Calculated properties

T-phase (P42/nmc) ZrO2 (100) film with 8 layers of metal ions and vacuum on both sides, indexing cell 3.6 Å × 3.6 Å × 5.2 Å, HCl uptake of 3 per 37 Å² per side by r2SCAN on r2SCAN+rVV10 geometries (remark: not checked against measurements; rough, as the bare film leaves this phase) => ΔE_ads per HCl vs. the bare slab (exothermic if negative) -1.270 eV
freestanding (111)-oriented HfO2 thin film 5 cation layers thick, cut from the ferroelectric orthorhombic Pca2_1 phase, c-axis polarization, 6 H2O added to each side of the slab, in-plane cell area 45 Å² by r2SCAN+rVV10 (remark: this method missed its lab check; includes the effect of the field from its faces' net charge) => ΔE_ads per H2O vs. the bare slab (exothermic if negative) -1.138 eV
a free-standing (001) film of 4 cation layers cut from polar orthorhombic (Pca21) Hf0.5Zr0.5O2, polar axis c, Hf and Zr in alternate planes, with 2 H2O taken up on each face per 26 Å² cell, faces named by its polarization as cut by LDA on r2SCAN+rVV10 geometries (remark: the same calculation in r2SCAN+rVV10 missed its lab check; the film left that phase as it relaxed, and what it became depends on the search; rough, as the bare film leaves this phase) => ΔE_ads per H2O vs. the bare slab (exothermic if negative) -1.922 eV